Simulation summary

* Gd3 O6 Y1(10-11) surface (R-3), half a layer of Gd termination above O and O: r2SCAN mean E_surf 1.39 J/m², occupied surface-state level above the bulk VBM 0.76 eV, energy of the lowest unoccupied surface state below the CBM 0.99 eV, mean surface stress (f_xx + f_yy)/2 (tension positive) 0.6 N/m
* B1 Ba1 F10 P1(11-20) surface (P-62m), 2 F termination above BF2 and 2 F, from the bulk band edges: r2SCAN electron affinity 2.68 eV
* anti-Th3P4-type La4Sb3(100) surface, Sb termination above 2 La and, on the other side, 2 La termination above 2 Sb: r2SCAN+rVV10 mean E_surf 1.03 J/m², mean surface stress (f_xx + f_yy)/2 (tension positive) 0.3 N/m
* In1 S6 Sc3 (R3), S-on-In antisite (S_In): r2SCAN with HSE06 band edges number of unpaired electrons in the +1 charge state 0.00, number of unpaired electrons in the 0 charge state 1, number of unpaired electrons in the -1 charge state 0.00